{"formula": "ordered Ga0.25Al0.75N", "sg": "#8", "xc": "r2SCAN meta-GGA", "remark": "signs depend on the cell's orientation", "Pockels coefficient (r53) [pm/V]": 0.36, "Pockels coefficient (r23) [pm/V]": -0.14, "Pockels coefficient (r31) [pm/V]": 0.13, "Pockels coefficient (r42) [pm/V]": -0.06}
{"formula": "NbSb3(PO4)6", "sg": "#146", "xc": "r2SCAN meta-GGA", "remark": "signs depend on the cell's orientation", "Pockels coefficient (r11) [pm/V]": -0.96, "Pockels coefficient (r41) [pm/V]": 0.83, "Pockels coefficient (r51) [pm/V]": -0.73, "Pockels coefficient (r33) [pm/V]": 0.53, "Pockels coefficient (r13) [pm/V]": 0.29, "Pockels coefficient (r22) [pm/V]": 0.22}
{"formula": "ZnGaON", "sg": "#29", "xc": "r2SCAN meta-GGA", "remark": "signs depend on the cell's orientation", "Pockels coefficient (r33) [pm/V]": 1.11, "Pockels coefficient (r13) [pm/V]": -0.87, "Pockels coefficient (r23) [pm/V]": -0.76, "Pockels coefficient (r51) [pm/V]": -0.53, "Pockels coefficient (r42) [pm/V]": -0.38}
{"formula": "LiAlSi2O6·H2O", "sg": "P1", "xc": "r2SCAN meta-GGA", "remark": "signs depend on the cell's orientation", "Pockels coefficient (r11) [pm/V]": 0.73, "Pockels coefficient (r53) [pm/V]": -0.47, "Pockels coefficient (r31) [pm/V]": -0.39, "Pockels coefficient (r63) [pm/V]": 0.32, "Pockels coefficient (r23) [pm/V]": 0.25, "Pockels coefficient (r41) [pm/V]": 0.23}
{"formula": "Cs4Au6S5", "sg": "#157", "xc": "r2SCAN and r2SCAN+rVV10", "remark": "signs depend on the cell's orientation", "Pockels coefficient (r33) [pm/V]": -2.94, "Pockels coefficient (r13) [pm/V]": 0.49, "Pockels coefficient (r11) [pm/V]": 0.12, "Pockels coefficient (r51) [pm/V]": -0.11}
{"formula": "Cu2S", "sg": "P43212", "xc": "r2SCAN meta-GGA", "remark": "signs depend on the cell's orientation", "Pockels coefficient (r41) [pm/V]": 0.34}
{"formula": "niobium dioxide fluoride (NbO2F)", "sg": "#9", "xc": "r2SCAN meta-GGA", "remark": "signs depend on the cell's orientation", "Pockels coefficient (r11) [pm/V]": -62.2, "Pockels coefficient (r33) [pm/V]": -33.0, "Pockels coefficient (r51) [pm/V]": -26.3, "Pockels coefficient (r21) [pm/V]": -23.1, "Pockels coefficient (r23) [pm/V]": -16.9, "Pockels coefficient (r53) [pm/V]": -15.9}
{"formula": "Tl3NbS4", "sg": "#217", "xc": "r2SCAN and r2SCAN+rVV10", "remark": "signs depend on the cell's orientation", "Pockels coefficient (r41) [pm/V]": -0.83}
{"formula": "bismuth scandium oxide (BiScO3)", "sg": "#160", "xc": "r2SCAN meta-GGA", "remark": "signs depend on the cell's orientation", "Pockels coefficient (r33) [pm/V]": 7.17, "Pockels coefficient (r51) [pm/V]": 4.59, "Pockels coefficient (r13) [pm/V]": 3.87, "Pockels coefficient (r22) [pm/V]": 1.15}
{"formula": "Na3Ca3GaP4", "sg": "#186", "xc": "r2SCAN meta-GGA", "remark": "signs depend on the cell's orientation", "Pockels coefficient (r13) [pm/V]": 2.58, "Pockels coefficient (r33) [pm/V]": -2.37, "Pockels coefficient (r51) [pm/V]": 1.98}
{"formula": "brownmillerite-type C2A", "xc": "r2SCAN meta-GGA", "remark": "signs depend on the cell's orientation", "Pockels coefficient (r33) [pm/V]": -1.11, "Pockels coefficient (r13) [pm/V]": 0.42, "Pockels coefficient (r51) [pm/V]": 0.10, "Pockels coefficient (r23) [pm/V]": 0.09, "Pockels coefficient (r42) [pm/V]": 0.05}
{"formula": "ordered Cd0.2Zn0.8Se0.8S0.2", "sg": "#44", "xc": "r2SCAN meta-GGA", "remark": "signs depend on the cell's orientation", "Pockels coefficient (r42) [pm/V]": -2.68, "Pockels coefficient (r51) [pm/V]": 2.67, "Pockels coefficient (r13) [pm/V]": 2.61, "Pockels coefficient (r23) [pm/V]": -2.60, "Pockels coefficient (r33) [pm/V]": -0.01}
{"formula": "BaMg3TiN4", "sg": "#8", "xc": "r2SCAN meta-GGA", "remark": "signs depend on the cell's orientation", "Pockels coefficient (r42) [pm/V]": -4.36, "Pockels coefficient (r23) [pm/V]": -4.12, "Pockels coefficient (r31) [pm/V]": -4.07, "Pockels coefficient (r53) [pm/V]": -3.01, "Pockels coefficient (r33) [pm/V]": -1.64, "Pockels coefficient (r62) [pm/V]": 1.37}
{"formula": "bismuth tellurium chloride (BiTeCl)", "sg": "#186", "xc": "r2SCAN and r2SCAN+rVV10", "remark": "signs depend on the cell's orientation", "Pockels coefficient (r51) [pm/V]": -5.86, "Pockels coefficient (r33) [pm/V]": 3.47, "Pockels coefficient (r13) [pm/V]": 0.40}
{"formula": "SrLaAsS", "sg": "#160", "xc": "r2SCAN and r2SCAN+rVV10", "remark": "signs depend on the cell's orientation", "Pockels coefficient (r33) [pm/V]": -3.84, "Pockels coefficient (r13) [pm/V]": -2.34, "Pockels coefficient (r22) [pm/V]": -0.87, "Pockels coefficient (r51) [pm/V]": -0.83}
{"formula": "Pb15TiO17", "sg": "#25", "xc": "r2SCAN and r2SCAN+rVV10", "remark": "signs depend on the cell's orientation", "Pockels coefficient (r51) [pm/V]": 1.06, "Pockels coefficient (r23) [pm/V]": 0.86, "Pockels coefficient (r13) [pm/V]": 0.65, "Pockels coefficient (r42) [pm/V]": 0.59, "Pockels coefficient (r33) [pm/V]": 0.41}
{"formula": "WO2(SeO3)", "sg": "#9", "xc": "r2SCAN meta-GGA", "remark": "signs depend on the cell's orientation", "Pockels coefficient (r33) [pm/V]": -31.7, "Pockels coefficient (r53) [pm/V]": 31.3, "Pockels coefficient (r11) [pm/V]": 20.1, "Pockels coefficient (r13) [pm/V]": -16.9, "Pockels coefficient (r23) [pm/V]": -15.2, "Pockels coefficient (r31) [pm/V]": 14.6}
{"formula": "strontium lanthanum gallate (SrLaGaO4)", "sg": "#107", "xc": "r2SCAN meta-GGA", "remark": "signs depend on the cell's orientation", "Pockels coefficient (r33) [pm/V]": -3.20, "Pockels coefficient (r51) [pm/V]": 1.51, "Pockels coefficient (r13) [pm/V]": 1.48}
{"formula": "CdZnTe2", "sg": "R3m", "xc": "r2SCAN and r2SCAN+rVV10", "remark": "signs depend on the cell's orientation", "Pockels coefficient (r33) [pm/V]": -5.97, "Pockels coefficient (r22) [pm/V]": 3.63, "Pockels coefficient (r51) [pm/V]": 2.50, "Pockels coefficient (r13) [pm/V]": 2.30}
{"formula": "Pb3TiO5", "sg": "#4", "xc": "r2SCAN meta-GGA", "remark": "signs depend on the cell's orientation", "Pockels coefficient (r61) [pm/V]": 0.14, "Pockels coefficient (r52) [pm/V]": -0.08}
{"formula": "ordered BeSnAs1.5P0.5", "sg": "#5", "xc": "r2SCAN meta-GGA", "remark": "signs depend on the cell's orientation", "Pockels coefficient (r61) [pm/V]": -0.98, "Pockels coefficient (r43) [pm/V]": 0.86, "Pockels coefficient (r41) [pm/V]": 0.84, "Pockels coefficient (r32) [pm/V]": 0.70, "Pockels coefficient (r12) [pm/V]": -0.69, "Pockels coefficient (r52) [pm/V]": 0.43}
{"formula": "ordered Hf0.75Ti0.25O2", "sg": "#121", "xc": "r2SCAN meta-GGA", "remark": "signs depend on the cell's orientation", "Pockels coefficient (r41) [pm/V]": -1.16, "Pockels coefficient (r63) [pm/V]": 0.60}
{"formula": "BaSe2S", "sg": "P-421m", "xc": "r2SCAN and r2SCAN+rVV10", "remark": "signs depend on the cell's orientation", "Pockels coefficient (r41) [pm/V]": 0.90, "Pockels coefficient (r63) [pm/V]": 0.36}
{"formula": "Ga2Te5", "sg": "Cc", "xc": "r2SCAN and r2SCAN+rVV10", "remark": "signs depend on the cell's orientation", "Pockels coefficient (r33) [pm/V]": -11.4, "Pockels coefficient (r13) [pm/V]": -2.73, "Pockels coefficient (r51) [pm/V]": -1.82, "Pockels coefficient (r11) [pm/V]": 1.40, "Pockels coefficient (r31) [pm/V]": 0.56, "Pockels coefficient (r42) [pm/V]": -0.54}
{"formula": "zinc titanium nitride (ZnTiN2)", "sg": "#122", "xc": "r2SCAN meta-GGA", "remark": "signs depend on the cell's orientation", "Pockels coefficient (r63) [pm/V]": -5.81, "Pockels coefficient (r41) [pm/V]": -4.96}
{"formula": "magnesium dititanate (MgTi2O5)", "sg": "#36", "xc": "r2SCAN meta-GGA", "remark": "signs depend on the cell's orientation", "Pockels coefficient (r33) [pm/V]": -9.45, "Pockels coefficient (r13) [pm/V]": -6.03, "Pockels coefficient (r42) [pm/V]": -0.52, "Pockels coefficient (r51) [pm/V]": 0.14, "Pockels coefficient (r23) [pm/V]": -0.11}
{"formula": "CaLaAlO4", "sg": "#107", "xc": "r2SCAN meta-GGA", "remark": "signs depend on the cell's orientation", "Pockels coefficient (r33) [pm/V]": -2.53, "Pockels coefficient (r51) [pm/V]": 0.96, "Pockels coefficient (r13) [pm/V]": 0.07}
{"formula": "K3VO(CO3)(O2)2", "sg": "#8", "xc": "r2SCAN meta-GGA", "remark": "signs depend on the cell's orientation", "Pockels coefficient (r33) [pm/V]": -1.52, "Pockels coefficient (r53) [pm/V]": -1.13, "Pockels coefficient (r62) [pm/V]": 0.99, "Pockels coefficient (r21) [pm/V]": 0.42}
{"formula": "copper(I) tetrathiophosphate (Cu3PS4)", "sg": "#121", "xc": "r2SCAN meta-GGA", "remark": "signs depend on the cell's orientation", "Pockels coefficient (r41) [pm/V]": 1.46, "Pockels coefficient (r63) [pm/V]": 1.12}
{"formula": "CaSnTeO6", "sg": "#149", "xc": "r2SCAN meta-GGA", "remark": "signs depend on the cell's orientation", "Pockels coefficient (r22) [pm/V]": -0.08, "Pockels coefficient (r41) [pm/V]": -0.04}
{"formula": "anhydrous calcium tartrate (CaH4C4O6)", "sg": "#20", "xc": "r2SCAN meta-GGA", "remark": "signs depend on the cell's orientation", "Pockels coefficient (r41) [pm/V]": 1.02, "Pockels coefficient (r63) [pm/V]": 0.14, "Pockels coefficient (r52) [pm/V]": 0.02}
{"formula": "Sn2B2O5", "sg": "P1", "xc": "r2SCAN meta-GGA", "remark": "signs depend on the cell's orientation", "Pockels coefficient (r22) [pm/V]": 0.17, "Pockels coefficient (r21) [pm/V]": -0.12, "Pockels coefficient (r53) [pm/V]": -0.11, "Pockels coefficient (r61) [pm/V]": -0.08, "Pockels coefficient (r52) [pm/V]": -0.05, "Pockels coefficient (r12) [pm/V]": -0.01}